Calculated properties

1. low quartz (SiO$_{2}$), defect pair of S at the O position and Sn at the Si position, charge +1, spin 1/2, about C1 symmetry, nucleus: Si with 3 O at 1.58 to 1.59 Å and 1 S at 2.17 Å, 2.17 Å from the atom with the most spin: HSE06 (remark: the isotropic part lacks core polarization) ²⁹Si A-tensor principal component of least magnitude 20.1 MHz, middle principal silicon-29 HFC value by magnitude 20.3 MHz, ²⁹Si principal hyperfine coupling constant of largest magnitude 21.7 MHz
2. tetragonal TiO$_{2}$ (space group I4$_{1}$/amd), (101) cleavage, anatase, split between layers spaced 1.18 Å apart, with O as the outermost layer on each side: r2SCAN number of broken bonds per unit area 10.3 per nm², longitudinal elastic constant normal to the plane 335 GPa
3. HCO adsorbed on the Ru(10$\bar{1}$5) surface with 1.8 preadsorbed Cp ligands per nm², surface cell area 1.69 nm²: rev-vdW-DF2 (remark: this method missed its lab check on clean surfaces; the clean surface's cell may differ in width) ΔE$_{ads}$ relative to the clean surface (positive = weaker adsorption) 0.07 eV
4. initially clean InP(110) after adsorption of 12.2 O atoms per nm², removal of one surface atom as PO(g), 1.47 nm² surface cell: HSE06//r²SCAN+rVV10 (remark: not checked against measurements; a rebuilt layer, which a real surface needn't reach; an upper bound) lowest removal energy found among the sites, with any ligands supplied by the surface 6.17 eV
5. the gas-phase abstraction IrCl(CO)3 + SiH3 → Ir(CO)3 + SiH3Cl: transition-state theory with Eckart tunneling on r²SCAN-D4//ωB97X-D3(BJ) (remark: not checked against measurements; in ωB97M-V at 300 °C it's limited by collisions, so only an upper bound; overstated, as the saddle lies below the reactants; strong spin-orbit coupling is left out) log₁₀ of the rate coefficient in cm³ molecule⁻¹ s⁻¹ at 100 °C in the high-pressure limit -9.4, log₁₀ of the rate coefficient in cm³ molecule⁻¹ s⁻¹ at 200 °C in the high-pressure limit -9.3, log₁₀ of the rate coefficient in cm³ molecule⁻¹ s⁻¹ at 300 °C in the high-pressure limit -9.3, log₁₀ of the rate coefficient in cm³ molecule⁻¹ s⁻¹ at 400 °C in the high-pressure limit -9.5
6. 3C-SiC, defect pair of B at the C position and N at the C position, 3C polytype, charge +1, spin 1/2, about Cs symmetry, nucleus: Si with 3 C at 1.89 Å and 1 B at 1.94 Å, 1.94 Å from the atom with the most spin: PBEsol on HSE06 geometries ∫(ρ↑ − ρ↓) dV over the atom's Voronoi cell 0.005 electrons
7. non-crystalline InGaZnO$_{4}$, O atom (neighbours Ga at 2.01 Å (which has 5 O), Ga at 2.02 Å (6 O), In at 2.15 Å (6 O), Zn at 2.18 Å (4 O); 2.83 Å from the defect) at an O vacancy holding one H (charge 0; as H on metal; the missing O was bonded to 1 In, 1 Ga and 1 Zn; nearest metals Ga at 1.9 Å, Zn at 1.9 Å, In at 2.5 Å, Ga at 2.6 Å and In at 2.9 Å): LAK on r²SCAN geometries (remark: not checked against measurements; a learned potential made the glass; it may ionize in a larger cell; this form is never the stable one in HSE06) ¹⁷O Fermi contact term -63.1 MHz, smallest-magnitude principal value of the ¹⁷O hyperfine tensor -53.1 MHz, intermediate-magnitude principal value of the ¹⁷O hyperfine tensor -53.2 MHz, largest-magnitude ¹⁷O A-tensor principal component -83.0 MHz
8. cubic TaC (space group Fm$\bar{3}$m), fluorine atoms randomly occupying carbon lattice sites, 12.0 defects per 100 lattice sites, i.e. 24% of the C sublattice: PBEsol (remark: the lattice partly rebuilt itself on relaxing) RMS atomic displacement from lattice sites 0.51 Å, ε$_{max}$, largest principal strain against the volume-matched perfect crystal, in any cell, ±2 pp 1.2 %
9. (110) NiF$_{2}$, ligand transfer F* + AlCl(CH3)2 → Cl* + AlF(CH3)2, which hands Cl to a top Ni atom (originally bonded to 5 F), 1.20 nm² surface cell: rev-vdW-DF2//r²SCAN+rVV10 (remark: not checked against measurements) adsorption energy before reaction (negative if bound) -1.99 eV
10. intermediate in the homogeneous gas-phase conversion of SiHCl(NH$_{2}$)$_{2}$ and NH$_{3}$ into SiH(NH$_{2}$)$_{3}$ and HCl via protolysis, total spin 0, its only reacting bonds being the reactant-side H-N and the product-side Si-N: ωB97M-V//ωB97X-D3(BJ) (remark: not checked against measurements) ΔH(298 K) relative to separated reactants 16.0 kJ/mol
11. surface step SiH$_{3}$OC(CH$_{3}$)(CHC(CH$_{3}$)(O))* → SiH$_{2}$OC(CH$_{3}$)(CHC(CH$_{3}$)(O))* + H* on the Ir(100) surface: r²SCAN+rVV10//rev-vdW-DF2 (remark: the same calculation in rev-vdW-DF2 missed its lab check; a lower, chelated state may have been missed; it probably has a faster way to split; the saddle is mainly another motion than the bond's breaking) E$_{TS}$ − E$_{IS}$, with the adsorbed reactant as initial state 0.08 eV
12. β-Si$_{3}$N$_{4}$, Pb at the Si position, charge -1, spin 1/2, about Cs symmetry, nucleus: Pb with 4 N at 2.12 to 2.15 Å, part of the defect and with the most spin: HSE06 (remark: this charge is never the stable one) ∫(ρ↑ − ρ↓) dV over the atom's Voronoi cell 0.293 electrons, site-projected net spin of s character (PAW sphere) 0.261 electrons, p-projected spin magnetization within the atom's PAW sphere -0.022 electrons, d-projected spin magnetization within the atom's PAW sphere 0.003 electrons
13. tetragonal Al$_{3}$Nb (space group I4/mmm), Cl in an interstitial position, other low-energy Cl position, neighbors Al ×5 and Nb ×1, 1.43 Å to the nearest regular Al lattice site, off-site host Al: r²SCAN+rVV10 on rescaled r²SCAN geometries (remark: not checked against measurements) relative energy E$_{rel}$ with respect to the site most favoured by r2SCAN (Cl with 5 Al and 1 Nb neighbours, no zero-point correction) 0.00 eV
14. an extra Sn atom in hydrogenated amorphous silicon, with 10% H, mean over cells' lowest sites: DD-PBE0 on r²SCAN geometries (remark: not checked against measurements; a learned potential made the glass; a charge between them is left out, as it didn't stay on the guest) transition level ε(2+/0) measured from the VBM 0.42 eV
15. gas-phase dissociative electron attachment e⁻ + HfCl4(NCMe) → HfCl4⁻ + MeCN, NCMe: acetonitrile: CCSD(T)//ωB97X-D3(BJ) (remark: not checked against measurements) thermochemical onset at 0 K -0.40 eV
16. monoclinic HfO$_{2}$, defect pair of N at the O position and Sn at the Hf position, charge +2, spin 1/2, on the O site with 3 Hf at a mean 2.08 Å, about C1 symmetry, nucleus: Sn with 6 O at 2.01 to 2.21 Å, part of the defect, 3.15 Å from the atom with the most spin: HSE06 (remark: the isotropic part lacks core polarization) a$_{iso}$(¹¹⁹Sn) -0.86 MHz, axial component b of the tin-119 hyperfine tensor (A∥ = A$_{iso}$ + 2b) -0.86 MHz
17. amorphous In-Zn oxide (In:Zn = 1:5), O atom (bonded to 1 In and 3 Zn; 3.05 Å from the defect) at an O vacancy (charge +2; the missing O was bonded to 4 Zn; nearest metals Zn at 2.1 Å, Zn at 2.4 Å, Zn at 2.5 Å, Zn at 3.1 Å and Zn at 3.2 Å): LAK on r²SCAN geometries (remark: such values missed their lab check; a learned potential made the glass; includes a lasting rearrangement of the glass) ¹⁷O C_Q -2.87 MHz
18. gas-phase abstraction Ru(CH3)Cp(CO)2 + O → Ru(CH2)Cp(CO)2 + OH: transition-state theory with Eckart tunneling on ωB97M-V//ωB97X-D3(BJ) (remark: not checked against measurements; one step's saddle wasn't found in DFT) base-10 logarithm of the high-pressure-limit probability of reaction per collision at 100 °C -2.4, base-10 logarithm of the high-pressure-limit probability of reaction per collision at 200 °C -2.6, base-10 logarithm of the high-pressure-limit probability of reaction per collision at 300 °C -2.6, base-10 logarithm of the high-pressure-limit probability of reaction per collision at 400 °C -2.7
19. wurtzite AlN with 8.33% of the anions replaced by P, stress-free Al$_{48}$P$_{4}$N$_{44}$ supercell, lowest-barrier unconstrained polarization reversal pathway found in 48 f.u.: r²SCAN+rVV10 (remark: not checked against measurements) energy barrier to polarisation reversal, ΔE$_{b}$ 85.7 meV per formula unit
20. EtCp elimination from Al(N(CH$_{3}$)$_{2}$)2(EtCp)* to Al(N(CH$_{3}$)$_{2}$)2* + EtCp* on the Al-terminated Ni$_{2}$Al$_{3}$(10$\bar{1}$1) slab: harmonic transition-state theory on rev-vdW-DF2 (remark: this method missed its lab check on barriers; an adsorbate's ring lies on the surface, and has nearly left its metal) log10 of the forward rate constant in s⁻¹ at 200 °C 7.8, log10 of the forward rate constant in s⁻¹ at 300 °C 8.8, log10 of the forward rate constant in s⁻¹ at 400 °C 9.5
21. monoclinic HfO$_{2}$(001) sandwiched between Ti$_{3}$AlC(001) electrodes, Si on Ti's site (in the electrode's outer plane; nearest its centre are Si at 0.0 Å, C at 2.0 Å and Ti at 2.7 Å) in a stack: PBEsol on r²SCAN geometries (remark: atoms' shifts narrowly missed their lab check; one small model of the interface; atoms move off their sites; the stack's own moments are left out) defect-induced C 1s BE shift in the initial-state approximation (one atom, 2.0 Å from the defect center) 0.33 eV, defect-induced Ti 2p BE shift in the initial-state approximation (one atom, 2.7 Å from the defect center) -0.05 eV, defect-induced Al 2p XPS binding energy shift in the initial-state approximation for the one atom of the lower-valued of 2 types located 2.7 Å from the center of the defect 0.07 eV, defect-induced Al 2p core-level binding energy shift (initial-state approximation, single atom at 2.7 Å from the defect centre, higher-valued of 2 groups there) 0.40 eV, defect-induced Ti 2p BE shift in the initial-state approximation (one atom, 2.8 Å from the defect center) -0.09 eV, defect-induced Al 2p BE shift in the initial-state approximation (one atom, 2.8 Å from the defect center) 0.50 eV
22. the aqueous cleavage of the Sn-O bond of Sn(CH3)(OH)2-OSn(OH)2CH3 (a cluster model of a tin-oxo resist) by H3PO4, 3 further explicit waters, etchant at 1 mol/L, a path on which the metal first binds the new group: ωB97M-V/C-PCM//B3LYP-D4 (remark: this method missed its lab check; no saddle was found, so a constrained structure stands in for it; includes the metal's uptake of water; the metal may hold too few waters; forms with a further bridge, which can be much lower, were left out) Gibbs free energy of TS2 (Sn–O bond cleavage) relative to the separated reactants at 25 °C -33.5 kJ/mol
23. Au at the Σ17(410)[001] STGB in fcc Cu, one solute per 0.79 nm² of GB, occupying the most loosely packed Cu site: r2SCAN (remark: this method missed its lab check) solute binding energy relative to a substitutional site in bulk Cu, negative if bound -0.75 eV
24. CuAu-ordered Ga$_{0.5}$Al$_{0.5}$As (space group P$\bar{4}$m2), K at the Al position, alloy with ordered site occupancies: HSE06 d$_{min}$(K–As), q = 0 2.82 Å, magnitude of the K displacement from its lattice site for defect charge 0 1.02 Å, d$_{min}$(K–As), q = -1 2.89 Å, magnitude of the K displacement from its lattice site for defect charge -1 0.92 Å, d$_{min}$(K–As), q = -2 2.89 Å, magnitude of the K displacement from its lattice site for defect charge -2 0.87 Å